Calculated properties

(010) Ca6Zn5Ga surface (Cmmm, #65), 22.9 Å thick / DFT-r2SCAN / surface energy γ 0.74 J/m²
Pt2SnBi, film with its surfaces parallel to the (001) planes, approximately 15 Å in thickness, {10-10}-oriented in the parent hexagonal frame, antimony in place of the outermost bismuth / DFT-PBEsol (remark: doubtful) / mean density of states in a window of roughly ±0.2 eV centred on EF 0.473 states/eV per atom